{"compound": "α-cristobalite SiO2(101) with 4.9 single silanols per nm²", "system": "etch step (*NH)SiF3 + H2O(g) → *NH2 + SiF3(OH)(g) (H2O breaking the last Si-N back bond), 1.63 nm² cell", "method": "transition-state theory on rev-vdW-DF2//r2SCAN+rVV10", "remark": "r2SCAN+rVV10 missed its lab check on barriers; the reference surface relaxed to a lower form", "log10 of the rate of crossing the barrier in s⁻¹ (from the gas at 1 Torr, per free site, 25 °C)": -9.2, "log10 of the rate of crossing the barrier in s⁻¹ (from the gas at 1 Torr, per free site, 250 °C)": -4.6, "log10 of the rate of crossing the barrier in s⁻¹ (from the gas at 1 Torr, per free site, 600 °C)": -2.0}
{"compound": "H-terminated Ge(111) with one H per top-layer Ge atom", "system": "etch step (*Ge)3Ge(OCH3) + HCl(g) → (*Ge)2GeCl(OCH3) + *GeH (HCl breaking the Ge-Ge back bond), 1.25 nm² slab cell", "method": "transition-state theory on r2SCAN+rVV10", "remark": "this method missed its lab check on barriers", "log10 of the rate of crossing the barrier in s⁻¹ (from the gas at 1 Torr, per free site, 25 °C)": -21.2, "log10 of the rate of crossing the barrier in s⁻¹ (from the gas at 1 Torr, per free site, 250 °C)": -10.8, "log10 of the rate of crossing the barrier in s⁻¹ (from the gas at 1 Torr, per free site, 600 °C)": -5.1, "log10 of the rate constant of crossing the barrier in s⁻¹ (from the adsorbed state, 25 °C)": -18.5, "log10 of the rate constant of crossing the barrier in s⁻¹ (from the adsorbed state, 250 °C)": -5.1, "log10 of the rate constant of crossing the barrier in s⁻¹ (from the adsorbed state, 600 °C)": 2.0}